DFT results

We ran r2SCAN on F at the (20-21)[1-210] symmetric tilt grain boundary in hcp Ru (one solute atom per 0.72 nm²) (remark: this method missed its lab check) and found that its segregation energy from a substitutional site in bulk Ru (negative if bound) (most stable site) is -1.66 eV.